First-principles data

compound	symmetry	method	J_s [T]	spin polarization at E_F [%]
AuPt2Ni	P4/mmm	r2SCAN	0.33	-44